Simulation summary

## Ba4MnGa2S6F4 [Cmce, orthorhombic]
DFT-r2SCAN results
pressure coefficient of the band gap dE_g/dP: -31.8 meV/GPa
theoretical volume deformation potential of the band gap aV: 1.67 eV
theoretical V(∂Eg^dir/∂V): 1.63 eV
slope of ln(magnetic moment) vs. ln(volume): 0.02
B: 52.7 GPa

## La2C2O [C2/c, monoclinic]
DFT-r2SCAN results
unscreened free-carrier plasma energy ħω_p: 1.93 eV
lowest principal unscreened plasma frequency: 0.60 eV
lowest plasmon energy: 2.55 eV
extent of the optically clear region above the plasmon energy: 0.00 eV
solar energy absorption of an opaque layer: 59 %
visible light transmittance of a 10 nm film: 59 %

## LaFeO3 [P4mm]
r²SCAN+U results
energy above the ground-state hull: 69 meV atom⁻¹
crystallographic density Dx: 6.65 g/cm³
measured: LaFeO3 (perovskite, Pnma): density = 6.631 g/cm³ (from unit-cell volume)

## AlIrO4 [I41md]
DFT-r2SCAN results
ΔEf: -1.9 eV/atom